Nb replacing Hf in CdI2-type HfS$_2$ was studied in r2SCAN+rVV10, where its distance from the Nb atom to its nearest neighbour, S (charge +1) equals 2.47 Å, its displacement of the Nb atom from the lattice site (charge +1) equals 0.03 Å, its distance from the Nb atom to its nearest neighbour, S (charge 0) equals 2.48 Å, its displacement of the Nb atom from the lattice site (charge 0) equals 0.02 Å, its distance from the Nb atom to its nearest neighbour, S (charge -1) equals 2.53 Å and its displacement of the Nb atom from the lattice site (charge -1) equals 0.00 Å.